Simulation summary

Crystal & System & Functional & Remark & Result \\
\hline
hexagonal lanthanum sesquioxide & silicon-zirconium pair (SiLa–ZrLa), charge +1, spin 1/2, about Cs symmetry, nucleus: La with 7 O at 2.37 to 2.72 Å, 5.76 Å from the atom with the most spin, mean of 2 alike & r2SCAN on HSE06 geometries & this charge is never the stable one & net spin on the atom (in its Voronoi cell) 0.001 electrons \\
beta-trisilicon tetranitride & carbon-hafnium pair (CSi–HfSi), charge +1, spin 1/2, about C1 symmetry, nucleus: Si with 4 N at 1.73 Å, 1.73 Å from the atom with the most spin & HSE06 & - & net spin on the atom (in its Voronoi cell) 0.008 electrons; net s spin on the atom (in its PAW sphere) -0.003 electrons; net p spin on the atom (in its PAW sphere) -0.006 electrons; net d spin on the atom (in its PAW sphere) 0.009 electrons \\